DFT results

orthorhombic Eu2Au3Al4Si2 in Cmmm / DFT-r2SCAN / intraband plasma frequency 3.54 eV / Fermi velocity vF (rms) 4.39 ×10⁵ m/s / product of electrical resistivity ρ and carrier mean free path λ 18.7 ×10⁻¹⁶ Ω m² / ħω_p,min 2.70 eV / largest principal plasma frequency 4.03 eV / ρ0λ along the best axis 14.9 ×10⁻¹⁶ Ω m²
orthorhombic bixbyite manganese sesquioxide / r2SCAN+U / electron DOS effective mass 1.3 m0 / conduction band effective density of states Nc at 300 K 3.5e+19 cm^-3 / splitting between the lowest CB and the next like-spin CB 0.09 eV / energy of the opposite-spin conduction band minimum above the CBM 2.16 eV / hole eff. mass 3.9 m0 / mh* (DOS) 2.7 m0